First-principles data

Formula; Symmetry; Functional; Mean atomic volume [Å3/atom]
Ba2SrSeO6; Fm-3m; hybrid DFT (HSE06); 15
V2Pt3Pd; Cmmm; MACE-MPA-0 (machine-learned potential); 15
RbBi2Br7; P-1; DFT-PBEsol; 36
SrCaSb2O2Se3; Cm; DFT (LDA); 22